{"formula": "non-crystalline InGaZnO4 formed by cooling at 3 kelvin per picosecond", "case": "Ga atom (bonded to 4 O; 3.98 Å from the defect) at an O vacancy (charge 0; the missing O was bonded to 2 Ga and 1 Zn; nearest metals Ga at 1.4 Å, Zn at 1.4 Å, Ga at 2.1 Å, Zn at 3.5 Å and Zn at 3.6 Å)", "xc": "LAK on r2SCAN geometries", "remark": "such values missed their lab check; a learned potential made the glass", "C_Q(⁷¹Ga) [MHz]": -8.7}